Computed values

gaseous ZrHF, name: fluorohydridozirconium / binary-encounter-Bethe (BEB) theory on Hartree-Fock orbitals with an ωB97M-V threshold (remark: not checked against measurements; Hartree-Fock's electronic state may differ from DFT's) / maximum total ionisation cross section by electron impact: 6.48 Å² / incident electron energy at maximum ionization cross section: 68 eV
isolated He⁰–Cd⁰ atom pair, lowest electronic state found, head-on collision, by centre-of-mass energy / scalar-relativistic PBE0 (remark: not checked against measurements) / r_min at 1 eV: 1.944 Å / r_min at 3 eV: 1.554 Å / r_min at 10 eV: 1.199 Å / r_min at 30 eV: 0.924 Å / r_min at 100 eV: 0.649 Å / r_min at 300 eV: 0.4485 Å
am-InGaZnO₄, O vacancy (charge +1; the missing O was bonded to 2 In and 2 Ga; nearest metals In at 2.0 Å, Ga at 2.1 Å, Ga at 2.3 Å, In at 2.6 Å and Zn at 2.9 Å) / HSE06 on r²SCAN geometries (remark: not checked against measurements; a learned potential made the glass; it may ionize in a larger cell; this form is never the stable one in HSE06) / root-mean-square width of the entire electron spin resonance spectrum arising from indium, gallium and hydrogen hyperfine interactions: 206.8 mT / standard deviation of the complete electron paramagnetic resonance line shape from hyperfine coupling to all indium, gallium and hydrogen nuclei but the single largest contributor: 26.8 mT / normalized participation ratio of the spin density (~170-atom cell): 0.064
bare α-Al2O3(0001), reaction Hf(NEtMe)4 → Hf(NEtMe)3* + NEtMe* (dissociative adsorption), 1.37 nm² cell / r²SCAN+rVV10 (remark: not checked against measurements) / precursor-state adsorption energy before reaction (negative = bound): -6.22 eV / energy of the product relative to the separated reactants: -5.75 eV / energy change from the separated reactants to the product, at the best site located: -6.16 eV
CH₄(ads) on PtSi(011) (b < a < c setting) with outermost Si layer / detailed balance with unit sticking on r²SCAN+rVV10//rev-vdW-DF2 (remark: the same calculation in rev-vdW-DF2 missed its lab check on binding energies) / base-10 logarithm of the desorption rate constant in s⁻¹ at 200 °C: 11.4 / base-10 logarithm of the desorption rate constant in s⁻¹ at 300 °C: 11.5 / base-10 logarithm of the desorption rate constant in s⁻¹ at 400 °C: 11.5
4H-carborundum (P6₃mc), zinc atom occupying a silicon lattice site, in its lowest form at each charge / DD-r²SCAN (remark: the spin is unsure; not checked against measurements) / lowest eigenvalue of the elastic dipole tensor in charge state 0 (positive for lattice expansion): 4.4 eV / intermediate eigenvalue of the elastic dipole tensor in charge state 0 (positive for lattice expansion): 4.4 eV / elastic dipole tensor, max. principal value (q = 0, > 0 for expansion): 13.0 eV
CO over hydroxylated h-La₂O₃(0001) (hexagonal, 10.0 OH per nm²), coverage 0.83 per nm², intact / r²SCAN+rVV10 (remark: one of several forms of this termination; the surface is metastable, as it has a lower form) / shortest bond length between an C atom of the adsorbate and an La atom of the surface: 3.00 Å / largest change in C-O bond length on adsorption: 0.003 Å
gaseous Al(CH3CH(CH3)O)I2, 10 Pa in 100 Pa of N2 / unimolecular rate theory on r²SCAN-D4//PBE0-D3(BJ) (remark: the same calculation in ωB97M-V missed its lab check on main-group rates) / log10 of the summed rate of all one-step unimolecular decomposition pathways in s⁻¹ at 100 °C: -5.3 / log10 of the summed rate of all one-step unimolecular decomposition pathways in s⁻¹ at 200 °C: -0.8 / log10 of the summed rate of all one-step unimolecular decomposition pathways in s⁻¹ at 300 °C: 2.1 / log10 of the summed rate of all one-step unimolecular decomposition pathways in s⁻¹ at 400 °C: 3.8 / temperature giving a total first-order rate constant of 0.01 s⁻¹ for one-step unimolecular decomposition: 170 °C
SnF4(001), reaction Sn* + 4 F* + 2 Sn(acac)2(g) → Sn vacancy + SnF2(acac)2(g) + 2 SnF(acac)(g) at a top Sn atom (originally bonded to 6 F), 1.65 nm² cell / HSE06-D3(BJ)//r²SCAN+rVV10 (remark: r2SCAN+rVV10 missed its lab check on which materials etch) / energy change of the overall reaction per etched atom: 2.65 eV
gas-phase dissociative ionization e⁻ + In(hfac) → In⁺ + hfac + 2 e⁻, hfac: hexafluoroacetylacetonato / ωB97M-V//ωB97X-D3(BJ) (remark: not checked against measurements) / thermochemical threshold at 0 K: 10.00 eV
gaseous ZrCp2⁺, doublet, cation of: bis(cyclopentadienyl)zirconium / ωB97X-D3(BJ) / ZPVE: 4.630 eV
free-standing defect-free graphene with one Co adatom, at 2% biaxial tensile strain, where it lands / r²SCAN+rVV10 / QTAIM charge of Co: 0.35 e / nearest-neighbour Co–C distance: 2.24 Å
Σ97 (978)[11-2] symmetric tilt grain boundary in bcc Mo / DFT (r2SCAN) (remark: not checked against measurements) / W_sep (work of separation): 4.37 J m⁻²
diamond cubic Si (Fd-3m), Ge on Si's site next to a vacancy of Si, charge -1, spin 3/2, about C3v symmetry, nucleus: Si with 3 Si at 2.35 to 2.37 Å and 1 Ge at 2.44 Å, 4.37 Å from the atom with the most spin, mean of 3 alike / DD-PBE0 on HSE06 geometries (remark: the ground state is unsure) / N↑ − N↓ in the atom's Voronoi cell: 0.068 electrons
elemental ruthenium (P6₃/mmc), under a constant hydrostatic tension of 2 GPa, in tension along [0001], other stresses relaxed, stress and strain counted from the hydrostatic state / DFT (r2SCAN) / Cauchy stress at 1% tensile strain: 5.63 GPa / Cauchy stress at 2.5% tensile strain: 13.6 GPa / Cauchy stress at 5% tensile strain: 25.3 GPa
gaseous Mo(cyclo[NSiH2NHSiH2])Cl4 / ωB97X-D3(BJ) / electric dipole moment: 6.30 D
hydroxylated (-111) surface of monoclinic HfO₂ with 2.3 terminal OH/nm² and 2.3 bridging OH/nm², band of the bend of OH bonded to Hf (mixed with the torsion of OH bonded to Hf; the higher in wavenumber of 2 such; one mode per cell) at the reacting site after the step Mo(CO)6 → Mo(CO)5* + CO, 1.3 nm² cell / rev-vdW-DF2 (remark: not checked against measurements; the product may have lower forms) / infrared intensity I⊥ (per cell, field perpendicular to the surface plane): 12 km/mol
SnCl₂(OH)⁺ + OH + 2e⁻ channel in electron ionization of gas-phase SnCl₂(OH)₂ / PBE0-D3(BJ)//ωB97X-D3(BJ) (remark: not checked against measurements) / thermochemical threshold at 0 K: 12.00 eV
gaseous WHF⁻, quartet, anion of: fluorohydridotungsten / ωB97X-D3(BJ) (remark: a ground state's spin is unsure) / harmonic wavenumber of normal mode 1 of 3 in order of increasing frequency: 361 cm-1 / harmonic wavenumber of normal mode 2 of 3 in order of increasing frequency: 564 cm-1 / harmonic wavenumber of normal mode 3 of 3 in order of increasing frequency: 1726 cm-1
Y-substituted Pbca Hf₀.₅Zr₀.₅O₂ (antipolar orthorhombic), Y/(all cations) = 6.25%, compensating O vacancy site fraction = 1.56%, clamped to the polar phase's (001) plane at -3% biaxial strain, in its own lowest orientation, one quasi-random Hf15Zr15Y2O63 cell / HSE06 on r²SCAN+rVV10 geometries (remark: not checked against measurements) / theoretical energy band gap (counting any defect levels): 5.04 eV
rutile magnesium difluoride, interstitial phosphorus, with the pure elements as reservoirs / r²SCAN with HSE06 band edges (remark: a lower state may be missing; not checked against measurements) / formation energy with the Fermi level at midgap: 6.34 eV / energetically most favorable charge state, Fermi level halfway between VBM and CBM: 1 e
non-crystalline Ga-Zn oxide of metal composition Ga:Zn = 2:1, O atom (bonded to 2 Ga and 1 Zn; 2.70 Å from the defect) at an O vacancy holding two H (charge +2; as one H on metal and a hydroxyl; the missing O was bonded to 3 Ga; nearest metals Ga at 1.6 Å, Ga at 2.0 Å, Ga at 2.7 Å, Ga at 3.4 Å and Ga at 3.4 Å) / DFT (r2SCAN) (remark: not checked against measurements; a learned potential made the glass; includes a lasting rearrangement of the glass; without the cell's charged background, about 0.2 eV higher per unit of positive charge; with the core hole its sign may differ) / initial-state O 1s core-level shift (CLS) from the mean O binding energy in the defect-free film: 0.21 eV / initial-state contribution to the O 1s binding energy shift, referenced to the same atom with no defect present: 0.09 eV
amorphous In-Ga-Zn oxide (In:Ga:Zn = 1:3:2), O atom (bonded to 1 Ga and 3 Zn; 3.97 Å from the defect) at an O vacancy (charge 0; the missing O was bonded to 2 Ga and 1 Zn; nearest metals Ga at 1.5 Å, Ga at 1.8 Å, Zn at 2.7 Å, Ga at 3.4 Å and Zn at 3.5 Å) / HSE06 on r²SCAN geometries (remark: such values missed their lab check; a learned potential made the glass; the sign means little, as η is near 1) / nuclear quadrupole coupling constant C_Q of ¹⁷O: -2.54 MHz
porous OSG (SiCOH) with CH3/Si = 2/3 (Si₂₇C₁₈O₄₅H₅₄ cell), reaction Si-CH3 + H2 → Si-H + CH4 of one molecule with one Si-CH3 bond, at one 1.83 Å bond picked for a low product, with the attacked Si bonded to 3 O and 1 C, and the leaving C to 3 H and 1 Si at angles of 110°, 110° and 111° to the bond / rev-vdW-DF2 on r²SCAN+rVV10 geometries (remark: not checked against measurements; the glass is a bond-switching model) / relative energy ΔE of the reactant complex (free gas + empty glass = 0): 0.35 eV